Formula	Space group	System	Theory	Remark	E_form [eV]
Co14 Fe1 Ge1	No. 123	O_{i} (q = 0) defect, 32-atom supercell, referenced to the pure elements	OFR2	doubtful: it includes the strain energy of another functional's geometry	0.4
Hf2 Ir5 Pt1	No. 55	Vac_{Ir} (q = 0) defect (site 1 of 3), 32-atom supercell, referenced to the pure elements	r²SCAN+SOC	doubtful: it includes the strain energy of another functional's geometry	2.9
Cu2CdGeSe4	Pc	neutral Ge-on-Cd antisite, 32-atom cell, from the pure elements	DFT (PBEsol)	-	1.4
As3 Se1 Te4 Y8	No. 166	Y_{i} (q = 0) defect, 32-atom supercell, referenced to the pure elements	MACE-MPA-0 (machine-learned potential)	-	4.4
Ag3 Cu2 La2	No. 12	N_{i} (q = 0) defect, 28-atom supercell, referenced to the pure elements	DFT (PBEsol)	-	-1.1
CaTlSbCl6	P312	neutral Cl vacancy, 27-atom cell, from the pure elements	MACE-MPA-0 (machine-learned potential)	-	2.3
S9 Se1 Ta2 W3	No. 160	Vac_{S} (q = 0) defect (site 5 of 9), 45-atom supercell, referenced to the pure elements	r²SCAN+rVV10	-	3.1
Hf6 Mn1 Zr2	No. 189	Vac_{Hf} (q = 0) defect (14-fold site), 27-atom supercell, referenced to the pure elements	DFT-LDA	doubtful: it includes the strain energy of another functional's geometry	3.3